Relaxed structures from a DFT study of these cases:
- interstitial C in Al3Li (Pm-3m)
- interstitial C next to a vacancy of Li in Al3Li (Pm-3m)
- interstitial C next to a vacancy of Al in Al3Li (Pm-3m)

They can include metastable forms and reference structures, such as a clean host or a free molecule. Learned potentials proposed many of the starting structures, and made any amorphous part.

A periodic cell (Al162CLi54), relaxed in r2SCAN:
217
Lattice="12.0029 0 12.0029 0 12.0029 12.0029 -12.0029 0 12.0029" pbc="T T T"
Al -1.998 0 2
C 0 0 2
Al 1.998 0 2
Al 0 1.998 2
Li -3.986 0 4.006
Li 3.986 0 4.006
Li 0 3.986 4.006
Li 0 0 4.08
Al -2.008 0 6.008
Al 2.008 0 6.008
Al 0 2.008 6.008
Li -4.004 0 8.009
Li 0 0 8
Li 4.004 0 8.009
Al -6.001 2 8.002
Al -2.002 2.002 8.012
Al 2.002 2.002 8.012
Al 6.001 2 8.002
Li -4.002 4.002 8.006
Li 0 4.004 8.009
Li 4.002 4.002 8.006
Al -2 6.001 8.002
Al 2 6.001 8.002
Al -9.995 0 9.996
Al -6.001 0 10.005
Al -2 0 10.007
Al 2 0 10.007
Al 6.001 0 10.005
Al 9.995 0 9.996
Al -4 2.001 10.009
Al 0 2 10.007
Al 4 2.001 10.009
Al -6 4.002 10.001
Al -2.001 4 10.009
Al 2.001 4 10.009
Al 6 4.002 10.001
Al -4.002 6 10.001
Al 0 6.001 10.005
Al 4.002 6 10.001
Al 0 9.995 9.996
Li -8.017 0 11.998
Li -4.004 0 12.007
Li 0 0 12.005
Li 4.004 0 12.007
Li 8.017 0 11.998
Al -6.003 2.002 12.003
Al -1.999 1.999 12.005
Al 1.999 1.999 12.005
Al 6.003 2.002 12.003
Li -7.989 4.014 12.008
Li -3.999 3.999 12.003
Li 0 4.004 12.007
Li 3.999 3.999 12.003
Li 7.989 4.014 12.008
Al -2.002 6.003 12.003
Al 2.002 6.003 12.003
Li -4.014 7.989 12.008
Li 0 8.017 11.998
Li 4.014 7.989 12.008
Al -6.017 0 14.003
Al -2 0 14.003
Al 2 0 14.003
Al 6.017 0 14.003
Al -8.022 1.999 14.003
Al -4.003 1.996 14.003
Al 0 2 14.003
Al 4.003 1.996 14.003
Al 8.022 1.999 14.003
Al -10.004 3.981 14.003
Al -5.993 4.006 14.003
Al -1.996 4.003 14.003
Al 1.996 4.003 14.003
Al 5.993 4.006 14.003
Al 10.004 3.981 14.003
Al -4.006 5.993 14.003
Al 0 6.017 14.003
Al 4.006 5.993 14.003
Al -1.999 8.022 14.003
Al 1.999 8.022 14.003
Al -3.981 10.004 14.003
Al 0 10.004 14.003
Al 3.981 10.004 14.003
Li -4.004 0 16
Li 0 0 16.002
Li 4.004 0 16
Al -6.003 2.002 16.004
Al -1.999 1.999 16.001
Al 1.999 1.999 16.001
Al 6.003 2.002 16.004
Li -7.989 4.014 15.999
Li -3.999 3.999 16.004
Li 0 4.004 16
Li 3.999 3.999 16.004
Li 7.989 4.014 15.999
Al -10.001 6 16.004
Al -6.001 6.001 16.008
Al -2.002 6.003 16.004
Al 2.002 6.003 16.004
Al 6.001 6.001 16.008
Al 10.001 6 16.004
Li -4.014 7.989 15.999
Li 0 8.017 16.008
Li 4.014 7.989 15.999
Al -6 10.001 16.004
Al 6 10.001 16.004
Al -9.957 2.046 16.05
Al 9.957 2.046 16.05
Al -2.046 9.957 16.05
Al 2.046 9.957 16.05
Al -6.001 0 18.002
Al -2 0 18
Al 2 0 18
Al 6.001 0 18.002
Al -7.993 2.006 18.015
Al -4 2.001 17.998
Al 0 2 18
Al 4 2.001 17.998
Al 7.993 2.006 18.015
Al -9.997 4.01 18.015
Al -6 4.002 18.006
Al -2.001 4 17.998
Al 2.001 4 17.998
Al 6 4.002 18.006
Al 9.997 4.01 18.015
Al -8.001 6.003 18.006
Al -4.002 6 18.006
Al 0 6.001 18.002
Al 4.002 6 18.006
Al 8.001 6.003 18.006
Al -6.003 8.001 18.006
Al -2.006 7.993 18.015
Al 2.006 7.993 18.015
Al 6.003 8.001 18.006
Al -4.01 9.997 18.015
Al 0 9.995 18.011
Al 4.01 9.997 18.015
Li -4.004 0 19.997
Li 0 0 20.006
Li 4.004 0 19.997
Al -2.002 2.002 19.995
Al 2.002 2.002 19.995
Li -4.002 4.002 20.001
Li 0 4.004 19.997
Li 4.002 4.002 20.001
Al -6.001 6.001 20.005
Al -2 6.001 20.005
Al 2 6.001 20.005
Al 6.001 6.001 20.005
Li -8.001 8.001 20.001
Li -4.002 8.001 20.009
Li 0 7.999 20.012
Li 4.002 8.001 20.009
Li 8.001 8.001 20.001
Al -6.001 10.003 20.005
Al -2.002 10.001 20.015
Al 2.002 10.001 20.015
Al 6.001 10.003 20.005
Al -4.01 2.006 21.995
Al 0 2.008 21.999
Al 4.01 2.006 21.995
Al -2.006 4.01 21.995
Al 2.006 4.01 21.995
Al -4.002 6.003 22.003
Al 0 6.002 22.008
Al 4.002 6.003 22.003
Al -9.997 7.993 21.995
Al -6 8.001 22.003
Al -2.001 8.003 22.012
Al 2.001 8.003 22.012
Al 6 8.001 22.003
Al 9.997 7.993 21.995
Al -7.993 9.997 21.995
Al -4 10.002 22.012
Al 0 10.003 22.01
Al 4 10.002 22.012
Al 7.993 9.997 21.995
Li 0 0 23.927
Al -2.046 2.046 23.959
Al 2.046 2.046 23.959
Li 0 3.986 24.001
Al -6.001 6.001 24.002
Al -2.002 6 24.006
Al 2.002 6 24.006
Al 6.001 6.001 24.002
Li -3.999 8.004 24.006
Li 0 7.999 24.01
Li 3.999 8.004 24.006
Al -9.957 9.957 23.959
Al -6.003 10.001 24.006
Al -1.999 10.004 24.008
Al 1.999 10.004 24.008
Al 6.003 10.001 24.006
Al 9.957 9.957 23.959
Al -4.006 6.01 26.006
Al 0 5.986 26.006
Al 4.006 6.01 26.006
Al -5.993 7.997 26.006
Al -1.996 8 26.006
Al 1.996 8 26.006
Al 5.993 7.997 26.006
Al -4.003 10.007 26.006
Al 0 10.003 26.006
Al 4.003 10.007 26.006
Li -3.999 8.004 28.007
Li 0 7.999 28.003
Li 3.999 8.004 28.007
Al -1.999 10.004 28.004
Al 1.999 10.004 28.004
Al 0 6.002 30.005
Al -2.001 8.003 30.001
Al 2.001 8.003 30.001
Al -4 10.002 30.001
Al 0 10.003 30.003
Al 4 10.002 30.001
Li 0 7.999 32
Al -2.002 10.001 31.997
Al 2.002 10.001 31.997

A periodic cell (Al162CLi53), relaxed in r2SCAN:
216
Lattice="12.0029 0 12.0029 0 12.0029 12.0029 -12.0029 0 12.0029" pbc="T T T"
Al 0 1.945 1.979
Li -4.01 0.002 4.01
Li 4.01 0.002 4.01
Al -4.005 1.999 6.009
Al 0 1.999 5.986
Al 4.005 1.999 6.009
Al -2.001 3.999 5.999
Al 2.001 3.999 5.999
Al 0 5.998 6.003
Li -7.992 0.002 7.992
Li 0 0.003 7.999
Li 7.992 0.002 7.992
Al -5.994 1.999 7.998
Al -1.996 2 8
Al 1.996 2 8
Al 5.994 1.999 7.998
Li -3.998 4.001 8.005
Li 0 3.998 8
Li 3.998 4.001 8.005
Al -2 5.999 8.005
Al 2 5.999 8.005
Li 0 8.006 8.01
Al -1.999 0.001 10.004
Al 1.999 0.001 10.004
Al -4.003 2 10.007
Al 0 2 10.004
Al 4.003 2 10.007
Al -6.004 3.999 10.002
Al -1.999 4 10.004
Al 1.999 4 10.004
Al 6.004 3.999 10.002
Al -3.998 5.999 10.003
Al 0 6.002 10.005
Al 3.998 5.999 10.003
Al -1.996 8.004 10.007
Al 1.996 8.004 10.007
Li -4.004 0.003 12.003
Li 0 0.001 12.003
Li 4.004 0.003 12.003
Al -10.024 1.945 12.003
Al 10.024 1.945 12.003
Al -6.017 1.999 12.003
Al -1.999 2 12.003
Al 1.999 2 12.003
Al 6.017 1.999 12.003
Li -4.003 3.998 12.003
Li 0 4.002 12.003
Li 4.003 3.998 12.003
Al -6 5.998 12.003
Al -1.998 6.002 12.003
Al 1.998 6.002 12.003
Al 6 5.998 12.003
Li -3.993 8.006 12.003
Li 0 8.019 12.003
Li 3.993 8.006 12.003
Al -1.999 0.001 14.002
Al 1.999 0.001 14.002
Al -8.026 1.995 13.999
Al -4.003 2 13.999
Al 0 2 14.002
Al 4.003 2 13.999
Al 8.026 1.995 13.999
Al -9.963 4.037 14.043
Al -6.004 3.999 14.004
Al -1.999 4 14.002
Al 1.999 4 14.002
Al 6.004 3.999 14.004
Al 9.963 4.037 14.043
Al -7.994 6.007 14.008
Al -3.998 5.999 14.003
Al 0 6.002 14.001
Al 3.998 5.999 14.003
Al 7.994 6.007 14.008
Al -6 8.001 14.003
Al -1.996 8.004 13.998
Al 1.996 8.004 13.998
Al 6 8.001 14.003
Al -4.009 9.992 14.008
Al 0 10.045 13.977
Al 4.009 9.992 14.008
Al -2.034 11.954 14.037
Al 2.034 11.954 14.037
Li 0 0.003 16.007
Al -10.007 1.995 15.98
Al -5.994 1.999 16.008
Al -1.996 2 16.006
Al 1.996 2 16.006
Al 5.994 1.999 16.008
Al 10.007 1.995 15.98
Li -7.991 3.993 16.015
Li -3.998 4.001 16.001
Li 0 3.998 16.006
Li 3.998 4.001 16.001
Li 7.991 3.993 16.015
Al -9.997 6.007 16.012
Al -6 6.002 16.004
Al -2 5.999 16.001
Al 2 5.999 16.001
Al 6 6.002 16.004
Al 9.997 6.007 16.012
Li -8.002 8.003 16.004
Li -4.001 7.995 16.004
Li 0 8.006 15.996
Li 4.001 7.995 16.004
Li 8.002 8.003 16.004
Al -6.003 9.997 16.005
Al -2.005 9.992 16.012
Al 2.005 9.992 16.012
Al 6.003 9.997 16.005
Li 0 11.991 15.993
Al -4.005 1.999 17.997
Al 0 1.999 18.02
Al 4.005 1.999 17.997
Al -6.001 4.004 18.004
Al -2.001 3.999 18.007
Al 2.001 3.999 18.007
Al 6.001 4.004 18.004
Al -8.002 6.002 18.006
Al -4.001 6.002 18.003
Al 0 5.998 18.003
Al 4.001 6.002 18.003
Al 8.002 6.002 18.006
Al -10.003 8.001 18.006
Al -6.001 7.999 18.004
Al -2 8.001 18.003
Al 2 8.001 18.003
Al 6.001 7.999 18.004
Al 10.003 8.001 18.006
Al -8.001 9.997 18.003
Al -4.002 9.997 18.006
Al 0 10.003 18.006
Al 4.002 9.997 18.006
Al 8.001 9.997 18.003
Al -6.001 11.997 18.004
Al -2.003 12.001 18.003
Al 2.003 12.001 18.003
Al 6.001 11.997 18.004
Al -1.996 1.995 20.029
Al 1.996 1.995 20.029
Li -4.012 3.993 19.994
Li 0 3.994 20.029
Li 4.012 3.993 19.994
Al -6.003 6.002 20.005
Al -2.005 6.007 19.997
Al 2.005 6.007 19.997
Al 6.003 6.002 20.005
Li -8.002 7.995 20.004
Li -4.001 8.003 20.005
Li 0 8.006 20.002
Li 4.001 8.003 20.005
Li 8.002 7.995 20.004
Al -9.998 9.992 19.997
Al -6 9.997 20.004
Al -2 10.006 20.006
Al 2 10.006 20.006
Al 6 9.997 20.004
Al 9.998 9.992 19.997
Li -3.999 12.001 20.007
Li 3.999 12.001 20.007
Al 0 1.945 22.027
Al -3.977 1.995 22.01
Al 3.977 1.995 22.01
Al -2.04 4.037 21.966
Al 2.04 4.037 21.966
Al -4.009 6.007 22
Al 0 6.005 21.997
Al 4.009 6.007 22
Al -6.003 8.001 22.006
Al -2.001 8.009 22.004
Al 2.001 8.009 22.004
Al 6.003 8.001 22.006
Al -7.994 9.992 22.001
Al -4 10.006 22.006
Al 0 10.005 22.006
Al 4 10.006 22.006
Al 7.994 9.992 22.001
Al -9.969 11.954 21.972
Al -6.003 12.001 22.003
Al 6.003 12.001 22.003
Al 9.969 11.954 21.972
C 0 1.987 24.006
Li -3.977 3.994 24.006
Li 3.977 3.994 24.006
Li 0 4.08 24.006
Al -2.009 6.005 24.006
Al 2.009 6.005 24.006
Li -4.004 8.006 24.006
Li 0 7.999 24.006
Li 4.004 8.006 24.006
Al -10.029 10.045 24.006
Al -6 10.003 24.006
Al -2 10.005 24.006
Al 2 10.005 24.006
Al 6 10.003 24.006
Al 10.029 10.045 24.006
Li -8.013 11.991 24.006
Li 8.013 11.991 24.006
Al 0 6.005 26.014
Al -2.001 8.009 26.007
Al 2.001 8.009 26.007
Al -4 10.006 26.006
Al 0 10.005 26.006
Al 4 10.006 26.006
Al -6.003 12.001 26.009
Al 6.003 12.001 26.009
Li 0 3.994 27.983
Li 0 8.006 28.01
Al -2 10.006 28.006
Al 2 10.006 28.006
Li -3.999 12.001 28.005
Li 3.999 12.001 28.005
Al 0 10.003 30.006
Al -2.003 12.001 30.009
Al 2.003 12.001 30.009
Li 0 11.991 32.019
Al 0 10.045 34.035

A periodic cell (Al161CLi54), relaxed in r2SCAN:
216
Lattice="12.0029 0 12.0029 0 12.0029 12.0029 -12.0029 0 12.0029" pbc="T T T"
Al -2.002 0.005 2.008
Li 0 0.006 3.983
Li -0.002 4.021 4.026
Al -1.998 0.001 6.003
Al 5.997 0.001 6.002
Al -0.001 2.001 6.007
Al 4.002 2.001 6.009
Al -2.004 4.003 6.005
Al 2 4.003 6.014
Al -0.002 6.002 6.002
Li -8.007 0.004 8.021
Li -3.995 0.003 8
Li 0.003 0 8.003
Li 3.997 0.001 8.004
Li 7.994 0.004 8
Al -1.995 2.001 8.004
Al 2 1.999 8.006
Al 5.996 2.001 8.005
Li -3.996 4.003 7.999
Li -0.001 4.001 8.006
Li 4.002 4.002 8.007
Al 2 5.994 7.999
Al -6.001 0.002 9.994
Al -1.998 0.001 10.005
Al 2 0.002 10.006
Al 6.001 0.003 10.005
Al -3.996 2.004 10.002
Al 0.001 2.001 10.006
Al 4 2.001 10.006
Al -1.998 4 10.004
Al 2 4.005 10.008
Al 6.001 4 10.004
Al -0.002 6.003 10.002
Li -7.948 0.027 12.003
Li -4.01 0.003 12.003
Li 0 0.001 12.003
Li 4.001 0.002 12.003
Li 8.023 0.016 12.003
Li 11.936 0.019 12.003
Al -6.016 2.019 12.003
Al -2 2 12.003
Al 2 2.002 12.003
Al 6.003 2.002 12.003
Li -4.002 4.002 12.003
Li 0.001 4.003 12.003
Li 4.001 4.004 12.003
Al -2.005 5.998 12.003
Al 2 6.01 12.003
Al 6.007 5.996 12.003
Li -0.017 8.003 12.003
Al 2 9.938 12.003
Al -2.002 9.997 12.003
Al -10.01 0.044 13.959
Al -6.001 0.002 14.012
Al -1.998 0.001 14.001
Al 2 0.002 14
Al 6.001 0.003 14.001
Al -3.996 2.004 14.004
Al 0.001 2.001 14
Al 4 2.001 13.999
Al 8.004 2.007 13.999
Al -5.991 4.019 14.014
Al -1.998 4 14.002
Al 2 4.005 13.997
Al 6.001 4 14.002
Al -4.005 6.002 14.004
Al -0.002 6.003 14.004
Al 4.003 6.003 14.004
Al -2.016 7.991 14.012
Al 2 8.018 14.001
Al 6.018 7.99 14.011
Al 4.054 9.953 14.049
Al -7.956 2.062 14.073
Al 11.942 2.077 14.066
Al -0.056 9.952 14.051
Li -8.007 0.004 15.984
Li -3.995 0.003 16.006
Li 0.003 0 16.002
Li 3.997 0.001 16.002
Li 7.994 0.004 16.006
Al -10.005 1.997 15.985
Al -5.996 2.01 16.013
Al -1.995 2.001 16.002
Al 2 1.999 16
Al 5.996 2.001 16.001
Al 9.996 2.011 16.013
Li -8.007 4.021 16.03
Li -3.996 4.003 16.007
Li -0.001 4.001 16
Li 4.002 4.002 15.999
Li 8.002 4.003 15.999
Al -6.001 6.007 16.008
Al -2.005 6 16.006
Al 2 5.994 16.007
Al 6.007 6.001 16.004
Al 10.001 6.004 16.005
Li -4.008 8.003 16.004
Li 0.003 7.989 16.02
Li 3.997 7.989 16.019
Al -2.014 9.999 16.014
Al 1.999 10.021 15.967
Al 6.013 9.998 16.014
Al -1.998 0.001 18.003
Al 5.997 0.001 18.004
Al -4.001 2.002 18.005
Al -0.001 2.001 17.999
Al 4.002 2.001 17.997
Al 8.002 2.002 18.003
Al -5.998 4.004 18.009
Al -2.004 4.003 18.001
Al 2 4.003 17.992
Al 6.005 4.004 17.999
Al -8.002 6.003 18.006
Al -4.001 6.005 18.006
Al -0.002 6.002 18.004
Al 4.001 6.003 18.003
Al 8.002 6.005 18.003
Al -6 8.002 18.003
Al -2.003 8.002 18.008
Al 2 8.003 18.01
Al 6.002 8.002 18.005
Al 10 8.002 18.001
Al -8.003 10.003 18.009
Al -4.001 10.006 18.005
Al 0 10.002 18.001
Al 4 10.003 17.999
Al 2 12.001 17.998
Li 0 0.006 20.023
Al -2.007 2.011 19.996
Al 1.998 1.997 20.024
Al 6.007 2.01 19.996
Li -4.001 4.003 20.009
Li -0.002 4.021 19.98
Li 3.996 4.021 19.978
Al -5.996 6.001 20.005
Al -2.001 6.004 20.004
Al 1.998 6.002 20.007
Al 6.002 6.007 20.001
Al 9.998 6 20.003
Li -12 7.989 19.988
Li -8.006 7.989 19.99
Li -3.995 8.003 20.005
Li 0.002 7.997 20.013
Li 3.997 8.006 20.006
Li 7.995 8.003 20.005
Al -10.004 10.021 20.041
Al -5.99 9.998 19.995
Al -1.994 10.001 20.007
Al 2 10.009 20.004
Al 5.995 10.004 20.006
Al 9.989 9.999 19.995
Al -0.061 2.077 21.943
Al 4.047 2.062 21.936
Al -2.002 0.005 21.998
Al 1.993 0.044 22.05
Al -3.999 2.007 22.009
Al -1.993 4.022 22.013
Al 1.98 3.998 21.994
Al 6.012 4.019 21.995
Al -8 6.003 22.005
Al -3.995 5.999 22.007
Al 0 5.976 22.024
Al 3.995 6.004 22.003
Al 7.998 6.002 22.004
Al -10.003 8.018 22.008
Al -5.985 7.99 21.997
Al -1.991 8 22.009
Al 1.996 7.998 22.009
Al 5.992 8.005 22.005
Al 9.987 7.991 21.997
Al -7.949 9.953 21.96
Al -3.991 10.001 22.005
Al 0.002 10.004 22.008
Al 3.997 10.005 22.007
Al 7.993 10.006 22.005
Al 11.947 9.952 21.958
Li 1.94 1.986 24.006
Al -1.937 2.061 24.006
Li -3.991 4.001 24.006
Li 3.99 3.994 24.006
Al 1.966 5.938 24.006
Al -1.967 5.972 24.006
Al 5.994 6.003 24.006
Li -7.985 8.002 24.006
Li -3.985 7.992 24.006
Li 0.007 7.989 24.006
Li 3.983 7.992 24.006
Li 7.993 8.002 24.006
Al -6.001 9.995 24.006
Al -1.997 10.001 24.006
Al 1.999 10.005 24.006
Al 5.999 10.005 24.006
C -10.009 11.906 24.006
Al -1.993 4.022 25.998
Al 1.98 3.998 26.018
Al -3.995 5.999 26.004
Al 0 5.976 25.988
Al 3.995 6.004 26.009
Al -1.991 8 26.003
Al 1.996 7.998 26.003
Al 5.992 8.005 26.006
Al -3.991 10.001 26.007
Al 0.002 10.004 26.004
Al 3.997 10.005 26.004
Al 7.993 10.006 26.007
Al 1.998 6.002 28.004
Li -3.995 8.003 28.007
Li 0.002 7.997 27.999
Li 3.997 8.006 28.006
Al -1.994 10.001 28.005
Al 2 10.009 28.007
Al 5.995 10.004 28.006
Al 2 8.003 30.002
Al -4.001 10.006 30.007
Al 0 10.002 30.011
Al 2 12.001 30.013

A periodic cell (Al161CLi54), relaxed in r2SCAN:
216
Lattice="12.0029 0 12.0029 0 12.0029 12.0029 -12.0029 0 12.0029" pbc="T T T"
Al -1.951 0.016 1.986
C 0.068 0.068 1.964
Al -0.012 2.046 2.074
Li -3.971 0.005 3.993
Li -0.008 4.002 4.043
Li 0.011 0.011 4.069
Al -2.004 0.002 6.007
Al -0.003 2.009 6.028
Al 4.016 2.006 6.039
Al 2.006 4.016 6.039
Al -0.001 6.005 6.007
Li -4.003 0.004 8.005
Al -2.002 2.003 8.017
Al 2.002 2.002 8.028
Al 6.002 1.999 8.008
Li -4.005 3.997 8.01
Li -0.004 4.006 8.022
Li 4.004 4.004 8.017
Al -2.004 6.004 8.007
Al 1.999 6.002 8.008
Al -2.002 -0.001 10.008
Al 6.004 -0.001 10.011
Al -4.007 2 10.009
Al -0.003 2 10.014
Al 4.002 2 10.015
Al -2.005 4 10.014
Al 2 4.002 10.015
Al 6.001 4.002 10.002
Al -4.007 5.995 10.005
Al -0.001 6.004 10.011
Al 4.002 6.001 10.002
Li -8.053 0.043 11.994
Li -4.012 0.003 12.004
Li 8.032 0.007 12.001
Al -6.041 1.997 12.002
Al -2.004 1.999 12.005
Al 1.999 1.999 12.006
Al 6.007 2.003 12.003
Li -8.061 3.942 12.006
Li -4.012 3.99 12.003
Li -0.003 4.006 12.008
Li 3.999 3.999 12.004
Al -2.005 6.004 12.002
Al 2.003 6.007 12.003
Li -4.013 7.99 12.006
Li 0.007 8.032 12.001
Al -2.003 -0.001 13.999
Al 6.022 0 13.998
Al -8.041 1.988 14.038
Al -4.012 1.994 14.002
Al -0.004 1.999 13.998
Al 4.006 1.995 13.998
Al 8.03 1.999 13.998
Al -10.015 3.962 14.038
Al -6.006 4.002 14.001
Al -2.001 4.003 13.999
Al 1.995 4.006 13.998
Al 5.995 4.005 13.999
Al 9.996 3.996 14.004
Al -8.001 5.997 14.001
Al -4.009 5.991 13.999
Al 0 6.022 13.998
Al 4.005 5.995 13.999
Al -2 8.024 13.997
Al 1.999 8.03 13.998
Al -3.979 10.003 13.997
Al 3.996 9.996 14.004
Al 0.016 10.052 13.989
Al 2.046 11.991 14.077
Li -4.006 0.001 16.001
Al -6.021 1.998 15.998
Al -2.002 1.999 15.996
Al 1.999 1.999 15.987
Al 6.006 2.001 15.998
Li -7.99 4.012 16.016
Li -4.006 3.994 15.999
Li -0.003 4.007 15.988
Li 4 4 15.996
Li 7.985 4.014 16.002
Al -10.005 5.982 15.998
Al -6.005 5.998 16.006
Al -2.004 6.006 15.997
Al 2.001 6.006 15.998
Al 6.002 6.002 16.007
Al 9.996 6.003 16.01
Li -4.006 7.997 15.991
Li 0.005 8.032 15.996
Li 4.014 7.985 16.002
Al -5.997 9.999 15.997
Al -2.029 9.974 16.029
Al 6.003 9.996 16.01
Li 4.002 11.995 16.046
Al -9.953 2.05 16.092
Al 9.96 2.055 16.052
Al 2.055 9.96 16.052
Al -2.001 0 17.996
Al 6.005 0 17.991
Al -4 2.001 17.997
Al -0.003 2 17.976
Al 4.003 1.999 17.979
Al 7.992 2.007 18.016
Al -6 4.001 18.006
Al -2.002 4.002 17.99
Al 1.999 4.003 17.979
Al 6 3.999 18.003
Al 9.991 4.013 18.025
Al -8.002 6.003 18.006
Al -4.001 6.002 18
Al 0 6.005 17.991
Al 3.999 6 18.003
Al 7.998 6.004 18.011
Al -6.001 8.002 18
Al -2 8.001 18.005
Al 2.007 7.992 18.016
Al 6.004 7.998 18.011
Al -4.002 10.003 18.005
Al 0.002 9.999 18.01
Al 4.013 9.991 18.025
Al 2.009 12 18.031
Al 6.005 12.001 18.01
Li -4.001 0.003 20
Li -0.001 -0.001 19.985
Al -1.991 2.003 19.996
Al 2.002 2.002 19.968
Al 5.986 2 20.01
Li -4.001 4.001 19.997
Li -0.002 4.008 19.974
Li 4.002 4.002 19.983
Al -6 6.003 20.003
Al -2 6.006 19.994
Al 2 5.986 20.01
Al 6.001 6.001 20.002
Li -12 8.002 20
Li -8.002 8.002 19.997
Li -3.999 8.004 20.003
Li 0.004 8 20.008
Li 3.997 7.998 20.013
Li 8.002 8.002 20.009
Al -5.997 10.003 19.994
Al -2.002 10.001 20.012
Al 2.003 10.001 20.02
Al 6.004 9.999 20.01
Li -0.001 12.002 20.012
Li 4.006 11.999 20.025
Al 2.014 0.011 21.95
Al 0.011 2.014 21.95
Al -2.005 0 21.994
Al -4.004 2.007 21.996
Al 3.99 1.999 21.964
Al -2.007 4.016 21.984
Al 1.999 3.99 21.964
Al 5.992 3.997 22.001
Al -3.999 6.002 22
Al -0.002 5.998 21.998
Al 3.997 5.992 22.001
Al -9.996 7.999 21.996
Al -6 8.004 22
Al -1.999 8.001 22.007
Al 2 7.996 22.012
Al 5.995 7.996 22.008
Al 10 7.998 21.999
Al -7.987 9.996 21.984
Al -4.002 10.004 22.007
Al -0.001 10.001 22.011
Al 4 9.998 22.017
Al 7.998 10 21.999
Al -6.005 12.001 21.998
Al 2 12 22.017
Li 0.062 0.062 23.901
Al -2.012 2.056 23.952
Li 0.043 3.95 23.997
Li -4.009 4.012 24.005
Al -6 6.003 23.999
Al -1.992 5.991 24.001
Al 1.997 5.962 24.005
Al 5.981 5.981 24.001
Li -7.991 7.994 24.005
Li -3.999 8.004 24.002
Li 0.003 7.991 24.007
Li 3.99 7.991 24.006
Al -9.947 9.991 23.952
Al -6.012 10.011 24.001
Al -2.002 10.001 24.006
Al 1.999 9.999 24.008
Al 6.004 9.998 24.005
Al 9.973 9.973 23.967
Li -0.002 12.001 24.007
Li 4.006 12 24.011
Al -4.005 6.009 26.005
Al -0.003 5.986 26.009
Al -5.994 7.998 26.005
Al -1.995 7.998 26.005
Al 1.994 7.991 26.005
Al 5.991 7.994 26.002
Al -4.005 10.008 26.005
Al -0.001 10 26.002
Al 4.003 10.001 26.002
Al -6.017 12 26.009
Al 1.999 11.999 26.001
Li -3.999 8.004 28.006
Li 0.001 7.997 28.003
Li 3.994 7.997 28.002
Al -2.001 10.002 28.003
Al 1.999 10.001 27.999
Li -0.003 12 27.995
Li 4.007 12 27.991
Al -2.001 8.003 30.003
Al 2.001 8.003 30
Al -4 10.002 30.003
Al 0 10.002 29.999
Al 4.002 10.001 29.993
Al 2 12 29.979
Al -2.002 10.001 31.996
Al 2.003 10.012 31.999
Li 4.008 12.001 31.977
Al 0 9.998 33.997
